When CdSiBi2 in I-42d is calculated with r²SCAN, the lowest optical phonon frequency at Γ (imaginary shown as negative) is 17.26 cm-1.
When the yttrium nickel germanide YNiGe3 in Cmmm is calculated with PBEsol, the ΔH_f is -0.66 eV/atom.